Simulation summary

Compound	Space group	Theory	Remark	Mixing energy relative to PbSiGe$_{2}$ and PbSiC$_{2}$ in the P-4m2 structure [meV per atom]
PbSiGeC	I212121	optB88-vdW	doubtful: it includes the strain energy of another functional's geometry	108.4